With PET-OMat-S (machine-learned potential), we obtain for Al2AgB6 (P6/mmm, #191) a bulk modulus K of 201 GPa.
With r²SCAN, we obtain for Ru2CoAl4 (R-3m) (-2% uniaxial strain along [11-20]) a D(E) averaged from about 0.2 eV below to about 0.2 eV above EF of 0.493 states/eV per atom, an E_strained − E_unstrained of 3.556 meV per atom and a uniaxial stress (+ tensile, − compressive) of -3.940 GPa.
With vdW-DF3-opt2, we obtain for NbB3 (R-3m, #166) (on the lattice of MoB3) a D(E) averaged from about 0.2 eV below to about 0.2 eV above EF of 0.410 states/eV per atom.
With HSE, we obtain for Hg4BeSTe4 (Imm2, #44) a theoretical smallest valence-to-conduction band gap at the same k-point of 0.244 eV.
Calculations on Y3LaMg2 (P4/mmm, #123) with GGA-PBEsol yield a theoretical E_gap of 0.00 eV.
Calculations on MgZn3S3Se (Amm2) (-2% biaxial strain in the (001) plane) with GGA-PBEsol yield a low-frequency dielectric constant of 8.6.
With r²SCAN+rVV10, we obtain for CdCN2 (R-3m, #166) (+1.5% uniaxial strain along [11-20], other dimensions held) an E_strained − E_unstrained of 1.116 meV per atom and a uniaxial stress (+ tensile, − compressive) of 1.806 GPa.
With MACE-MPA-0 (machine-learned potential), we obtain for AuAsTe4 (C2/m, #12) (-1.5% uniaxial strain along [100]) a V/N of 27.3 Å3/atom.
Calculations on Ru2SiP (P4/mmm, #123) with rev-vdW-DF2 (remark: doubtful) yield a ⟨vF⟩ of 4.708 10⁵ m/s.
Calculations on Be2SrP2 (I4/mmm, #139) with r²SCAN yield a frequency of the lowest Γ-point optical mode (negative values denote imaginary frequencies) of 110.3 cm^-1, a lattice thermal conductivity (κxx + κyy + κzz)/3 at 300 K of 7.877 W/(m K), a phonon thermal conductivity perpendicular to the c-axis at 300 K of 9.021 W/(m K), a lattice thermal conductivity κL along c at 300 K of 5.590 W/(m K) and a κl,avg (300 K, no isotope scattering) of 7.895 W/(m K).
With GGA-PBEsol, we obtain for AlNiPdHf (F-43m, #216) a D(E) averaged from about 0.2 eV below to about 0.2 eV above EF of 0.651 states/eV per atom, a ⟨vF⟩ of 4.186 10⁵ m/s, an unscreened plasma energy averaged over polarisation directions of 4.733 eV and a ρ0λ averaged over transport directions of 10.18 10⁻¹⁶ Ω m².
Calculations on β-NbNO (+1.5% biaxial strain in the (010) plane) with GGA-PBEsol yield a low-frequency dielectric constant of 31.2.